compound & symmetry & system & theory & remark & result \\
\hline
epsilon-Ti2N & P42/mnm & (001) top surface, current in that plane and perpendicular to [100], single crystal with fully diffuse surfaces & r²SCAN + a Boltzmann size-effect model & not checked against measurements; its bulk resistivity comes from a calculation that missed its lab check & square-wire resistivity at 295 K and 5 nm linewidth 79.2 uOhm cm; square-wire resistivity at 295 K and 10 nm linewidth 57.6 uOhm cm; square-wire resistivity at 295 K and 20 nm linewidth 47.0 uOhm cm \\
anatase cell of 12 TiO$_2$ units with Sc occupying 3 of the Ti sites and 1 of the interstitial sites & - & stress-free P1 structure, lowest-energy arrangement identified, parent anatase axes, a ≤ b & GGA-PBEsol & not checked against measurements & cell parameter a 3.853 Å; unit cell parameter b 3.950 Å; c-axis length 9.581 Å; V/Z 36.46 Å³; max(abs(α − 90°), abs(β − 90°), abs(γ − 90°)) 0.3 deg \\
ScRh3 & Pm-3m & - & GGA-PBEsol & not checked against measurements & electron-phonon interaction constant lambda 0.425; transport electron-phonon coupling constant λ$_{tr}$ 0.456; ω$_{log}$ 17.9 meV \\
a-SiC:H with 42 at.% H (modeled as Si$_{40}$C$_{44}$H$_{60}$) & - & reaction Si-C + NH3 → Si-NH2 + H-C of one molecule with one Si-C bond, at a representative 1.88 Å Si–C bond, with the attacked Si coordinated by 4 C, and the leaving C by 2 H and 2 Si at 107°, 108° and 111° to that bond & rev-vdW-DF2 on r²SCAN+rVV10 geometries & the same calculation in r2SCAN+rVV10 missed its lab check on reaction energies; the glass is a bond-switching model & reaction energy ΔE referenced to the isolated molecule and the bare glass, negative if favorable 1.31 eV \\
solid Ti(C5H5)2(OMe)Cl & - & orthorhombic molecular crystal in Pbca with 8 formula units in the unit cell & rev-vdW-DF2 & - & minimum intermolecular Ti–C distance 4.30 Å \\
bare (-111) surface of the monoclinic polymorph of HfO$_2$ & - & ordered monolayer of the thiol C11H25NS (R-SH → RS* + H*, R = 11-aminoundecyl, H* on a surface anion), packing density 4.58 molecules/nm², 2 per supercell & BEEF-vdW on rev-vdW-DF2 geometries & not checked against measurements; protons moved, so the layer isn't quite the equation's product & grafting energy per molecule from the vapour onto the ungrafted surface (favourable when negative) -1.34 eV \\
adsorbed CHC on the Si-terminated (112) surface of tetragonal MoSi$_2$ & - & cell cross-section 1.24 nm^2 & rev-vdW-DF2 & not checked against measurements; the surface itself rearranges; at best metastable in rev-vdW-DF2; a forced packing, past saturation; may be far too high, as forms that rebuild the surface were set aside & average formation energy per adsorbate at a coverage of 14.5 nm⁻², relative to gas-phase CH$_4$ and H$_2$ 4.16 eV \\
amorphous SiO$_2$ with 4.1×10¹⁴ OH/cm² & - & reaction [CH3O3S]* + HfCp(NMe2)3 → NMe2* + [CH3O3S]Hf(C5H5)(NMe2)2 (HfCp(NMe2)3 = (cyclopentadienyl)tris(dimethylamido)hafnium) at a full inhibitor layer of methanesulfonic acid (bound by MeSO3H + OH* → CH3SO3* + H2O; 3.4 per nm²), simulation cell cross-section 1.45 nm² & r²SCAN+rVV10 & not checked against measurements; one patch of a glass that a learned potential made; the slab has a lower form & ΔE, separated reactants → adsorbed products -1.45 eV; overall energy change of reaction from isolated reactants to isolated products -0.54 eV \\
gas-phase dissociative ionization e⁻ + RhMe2 → RhMe⁺ + CH3 + 2 e⁻ & - & - & B2GP-PLYP-D3(BJ)//ωB97X-D3(BJ) & not checked against measurements; spin-contaminated & thermochemical threshold at 0 K 10.39 eV \\
third transition state in the aqueous cleavage of the Si-Si bond of SiF-Si at a corner of a ten-atom cage cut from silicon and capped with H, as on a (111) face (a cluster model of silicon) by HF2⁻ & - & 3 further explicit waters, etchant at 1 mol/L, associative path; at this point: 2 H transfers & ωB97M-V/SMD//B3LYP-D4 & - & Si–Si(leaving group) Wiberg bond index 0.03; charge of the central Si in Knizia's intrinsic atomic orbital scheme 1.15 e; IAO atomic charge on the departing Si atom -0.04 e \\
amorphous Ga2O3 & - & Ga atom (bonded to 5 O; 2.80 Å from the defect) at interstitial H (charge -1; as H on metal; nearest metals Ga at 1.6 Å, Ga at 2.1 Å, Ga at 2.8 Å, Ga at 2.8 Å and Ga at 3.5 Å) & r²SCAN & not checked against measurements; a learned potential made the glass; usually not the lowest form at this charge; without the cell's charged background, about 0.2 eV higher per unit of positive charge; with the core hole its sign may differ & initial-state Ga 1s core-level shift (CLS) from the mean Ga binding energy in the defect-free film 0.05 eV; initial-state Ga 1s core-level shift (CLS) from the same atom's binding energy in the pristine structure -0.24 eV \\
bare Cu(111) surface & - & inhibitor layer of p-toluidine (bound by toluidine → C7H8N* + ½ H2), simulation cell cross-section 1.48 nm² & optB88-vdW//r²SCAN+rVV10 & r2SCAN+rVV10 missed its lab check on layers' densities and losses & saturation density of molecules, until sites are exhausted or further molecules bind over 0.5 eV more weakly than the first 4.7 molecules per nm² \\